First-principles data

According to one-shot HSE06 on r2SCAN+rVV10 orbitals and geometries, a substrate-free ZrO$_2$ film 6 cation layers thick, cut parallel to the (100) plane of the antipolar Pbca crystal (O exchanged for NH on both surfaces at 1 per 27 Å² each, indexed to lattice parameters 10.1, 5.3 and 5.1 Å) (remark: not checked against measurements; sensitive to the arrangement of H; the k-mesh can miss a band edge) has an ionisation energy (mean of both faces) of 6.28 eV, an average electron affinity (EA) of the top and bottom surfaces of 2.40 eV and a calculated band gap (counting any surface states) of 3.88 eV.
At the r2SCAN+rVV10 level, a substrate-free HfO$_2$ film 6 cation layers thick, cut parallel to the (100) plane of the antipolar Pbca crystal (hkl in the 10.0 × 5.2 × 5.0 Å cell setting, 1 HF/26 Å² adsorbed on each face) (remark: not checked against measurements; sensitive to the arrangement of H; the k-mesh can miss a band edge) shows an ionisation energy (mean of both faces) of 8.15 eV, an average electron affinity (EA) of the top and bottom surfaces of 3.38 eV and a calculated band gap (counting any surface states) of 4.78 eV.
At the r2SCAN+rVV10 level, a freestanding (01$\bar{1}$2)-oriented α-Ga$_2$O$_3$ (corundum structure, R$\bar{3}$c) film 6 cation layers thick (indexing cell: 5.0 × 5.0 × 13.4 Å, adsorbates: none) (remark: not checked against measurements; the k-mesh can miss a band edge) shows an ionisation energy (mean of both faces) of 6.92 eV, an average electron affinity (EA) of the top and bottom surfaces of 4.09 eV and a calculated band gap (counting any surface states) of 2.83 eV.
At the one-shot HSE06 on r2SCAN+rVV10 orbitals and geometries level, a free-standing (110)-cut membrane of rutile-structured TiO$_2$ (P42/mnm) comprising 4 cationic layers (bare slab subjected to a biaxial strain of -2%) (remark: this method missed its lab check; the k-mesh can miss a band edge) shows an ionization energy from the bulk VBM averaged over both surfaces of 8.33 eV.
At the r2SCAN+rVV10 level, a free-standing (001) film of 6 cation layers cut from polar orthorhombic (Pca21) Hf0.5Zr0.5O2 (polar axis c, Hf and Zr in alternate planes, with 2 × (O added as a peroxide) on each face per 26 Å² cell, faces named by its polarization as cut) (remark: not checked against measurements; the film left that phase as it relaxed, and what it became depends on the search; the k-mesh can miss a band edge) shows an ionization energy (IE) of the surface toward which the polarization points of 6.55 eV, an IP on the negative side of the polarization of 7.61 eV, an electron affinity of the positive polar surface of 3.25 eV, an electron affinity (EA) on the face with negative polarisation charge of 4.31 eV and a calculated band gap (counting any surface states) of 3.30 eV.
According to r2SCAN+rVV10, a freestanding Al$_2$O$_3$ thin film with (100) surfaces and 6 cation layers derived from the bulk θ structure (C2/m) (indexed on a 11.8 × 2.9 × 5.6 Å cell, 2×1 cell, with 1 × (O added as a peroxide) on each face per 33 Å² cell) (remark: the same calculation in HSE06 missed its lab check; the k-mesh can miss a band edge) has an ionization energy from the bulk VBM averaged over both surfaces of 7.38 eV.
According to r2SCAN+rVV10, a free-standing (110)-cut membrane of rutile-structured SnO$_2$ (P42/mnm) comprising 4 cationic layers (lattice relaxed parallel to the surface, original as-cut areas, both faces bare) (remark: not checked against measurements; the k-mesh can miss a band edge) has an ionisation energy (mean of both faces) of 7.89 eV, an average electron affinity (EA) of the top and bottom surfaces of 6.39 eV and a calculated band gap (counting any surface states) of 1.51 eV.
According to r2SCAN+rVV10, a free-standing (-111) film of 6 cation layers cut from monoclinic (P21/c) HfO2 (bare, doped with 1 Ti for Hf per 44 Å² cell, dopants in the middle layers) (remark: not checked against measurements; the k-mesh can miss a band edge) has an IP (surface with the higher vacuum level) of 6.84 eV, an ionisation energy I measured to the lower of the slab's two vacuum levels of 6.74 eV, an electron affinity of the surface with the higher vacuum level of 3.95 eV, an electron affinity (EA) on the lower-vacuum-level side of 3.85 eV and a calculated band gap (counting any surface states) of 2.89 eV.
At the r2SCAN+rVV10 level, a free-standing (10-10) film of 6 cation layers cut from wurtzite (P63mc) ZnO (at +2% biaxial strain, bare) (remark: the same calculation in HSE06 missed its lab check; the k-mesh can miss a band edge) shows an ionization energy from the bulk VBM averaged over both surfaces of 6.13 eV.
At the r2SCAN+rVV10 level, a free-standing (-111) film of 6 cation layers cut from monoclinic (P21/c) HfO2 (2×1 cell, bare, doped with 2 Al for Hf and 1 O vacancy per 87 Å² cell, dopants in the outermost cation layer) (remark: not checked against measurements; the k-mesh can miss a band edge) shows an IE (dopant-side face) of 6.39 eV, an ionization energy I of the face farther from the dopants of 6.85 eV, an electron affinity (EA) at the face closest to the dopants of 2.19 eV, a χ (surface far from the dopants) of 2.65 eV and a calculated band gap (counting any surface states) of 4.20 eV.
According to HSE06 on r2SCAN+rVV10 geometries, the 8-cation-layer CeO$_2$(110) slab (fluorite, Fm-3m) in vacuum (lattice relaxed parallel to the surface, original as-cut areas, both faces bare) (remark: not checked against measurements; the k-mesh can miss a band edge) has an ionisation energy (mean of both faces) of 5.80 eV, an average electron affinity (EA) of the top and bottom surfaces of 2.63 eV and a calculated band gap (counting any surface states) of 3.17 eV.